TaTi2Si3 (P2/m, No. 10)
functional: r2SCAN+SOC
formation energy: -0.43 eV atom⁻¹

Ca3In12Sn (P4/mmm), Hg substituting for In (site 1 of 5), 1 in 24
functional: r2SCAN+SOC
density of states within about 0.4 eV of the Fermi energy: 0.447 states/eV per atom

Y5NiAu4 (P4/mmm), (101) surface, 6.9 Å film
functional: DFT (r2SCAN)
density of states within about 0.2 eV of the Fermi energy: 0.711 states/eV per atom

Ta2Ti3NbMo10 (Amm2, No. 38)
functional: r2SCAN+SOC
remark: doubtful: it includes the strain energy of another functional's geometry
formation energy: -0.11 eV atom⁻¹